When the reaction O-H* + Ru(chd)(CO)3 → O-Ru(CO)3(chd·H)* (Ru(chd)(CO)3 = tricarbonyl(1,3-cyclohexadiene)ruthenium) at a full inhibitor layer of trimethoxy(propyl)silane (bound by Si(nPr)(OMe)3 + H* → SiC5H13O2* + CH4O; 2.8 per nm²) on a-SiO2 (4.1 OH/nm²) (1.45 nm² slab cell, gas phase at 10 Pa) is calculated with transition-state theory on optB88-vdW//r2SCAN+rVV10 (remark: not checked against measurements; from a constrained structure, not a true saddle; one patch of a glass that a learned potential made; the slab has a lower form; with estimated vibrations), the log10 of the surface reaction rate constant relative to the adsorbed state, k in s⁻¹, T = 250 °C is -43.9.
We ran transition-state theory on rev-vdW-DF2//r2SCAN+rVV10 on the reaction N-H* + Ru(tmm)(CO)3 → N-Ru(CO)3(tmm·H)* (Ru(tmm)(CO)3 = tricarbonyl(trimethylenemethane)ruthenium) at a full inhibitor layer of acetylacetone (enol) (bound by Hacac + NH2* → C5H7O2* + NH3; 3.4 per nm²) on amorphous Si3N4 film surface with NH2 and NH site densities of 4.3 and 4.3 nm⁻², respectively (1.16 nm² slab cell, gas phase at 10 Pa) (remark: not checked against measurements; from a constrained structure, not a true saddle; its edge-sharing tetrahedra may be unusually reactive; one patch of a glass that a learned potential made; the slab has a lower form; with estimated vibrations) and found that its log10 of the surface reaction rate constant relative to the adsorbed state, k in s⁻¹, T = 250 °C is -25.4.